Compound, System, Theory, Remark, Result
bond-scission step SiCl₃N(C(CH₃)(NCH(CH₃)₂))(CH(CH₃)₂)(ad) → Cl(ad) + SiCl₂N(C(CH₃)(NCH(CH₃)₂))(CH(CH₃)₂)(ad) on the Si-terminated (111) facet of CoSi₂, -, RPBE//rev-vdW-DF2, "not checked against measurements; a lower, chelated state may have been missed", reaction energy (each species adsorbed separately) -0.63 eV
isolated neutral P–Ti atom pair, "lowest electronic state found, head-on collision, by centre-of-mass energy", scalar-relativistic MP2, not checked against measurements, distance of closest approach (at 10 eV) 1.409 Å; distance of closest approach (at 30 eV) 1.177 Å; distance of closest approach (at 100 eV) 0.925 Å; distance of closest approach (at 300 eV) 0.688 Å; distance of closest approach (at 1000 eV) 0.4469 Å; distance of closest approach (at 3000 eV) 0.2919 Å
H2 adsorbed on Ru(0001) precovered with 1.3 PhEt per nm², "1.59 nm² cell, PhEt: ethylbenzene", optB88-vdW//rev-vdW-DF2, the same calculation in rev-vdW-DF2 missed its lab check on clean surfaces, adsorption energy (negative if bound) -0.40 eV
"H adsorbed on clean Ni(100), coverage 4.2 nm⁻²", "reaction 1/2 H2(g) → H(surface), 0.96 nm² cell", r2SCAN+rVV10, "this method missed its lab check; a rebuilt layer, which a real surface needn't reach", mean reaction energy (from zero up to this coverage) -0.62 eV; mean reaction energy (from 1.0 per nm² up to this coverage) -0.62 eV
bare tungsten(110), "bis(diethylamino)silane adsorbed on a full inhibitor layer of aniline (bound by aniline → C6H6N* + ½ H2; 2.0 per nm²), 1.48 nm² cell, gas at 10 Pa", transition-state theory on optB88-vdW//r2SCAN+rVV10, not checked against measurements; with estimated vibrations, "log10 of the equilibrium fractional coverage by the intact molecule, ignoring reactions (250 °C) 0.0"
aqueous cleavage of the Si-As bond of SiH2(OH)-AsH2 (a cluster model of arsenic-doped silicon) by water, "3 further explicit waters, in pure water, direct path with no adduct", DLPNO-CCSD(T)/CBS//B3LYP-D4 plus ωB97M-V/SMD solvation, this method missed its lab check, "Gibbs energy barrier at 25 °C (largest rise from the reactants or any minimum reached first) 84.5 kJ/mol; log10 of the Eyring rate per bond in s⁻¹ (25 °C, in pure water) -2.0"
wurtzite-type AlN with indium substituted on 16.7% of the cation sites, "(0001) film at +3% biaxial strain, one quasi-random Al40In8N48 cell, lowest unconstrained path found for polarization reversal in 48 formula units", DFT-r2SCAN, not checked against measurements, switching barrier 77.2 meV per formula unit
otherwise adsorbate-free Ge(001)-2×1 at −1.5% in-plane strain, "reaction Cl* + H* → HCl(g) (recombinative desorption) at neighbouring atoms of two dimers in one row (Ge-Cl and Ge-H), 2.48 nm² cell", transition-state theory on HSE06-D3(BJ)//r2SCAN+rVV10, r2SCAN+rVV10 missed its lab check on barriers; the products lie above the transition state, log10 of the rate constant of crossing the barrier in s⁻¹ (300 °C) 1.6; log10 of the rate constant of crossing the barrier in s⁻¹ (400 °C) 3.2; log10 of the rate constant of crossing the barrier in s⁻¹ (500 °C) 4.5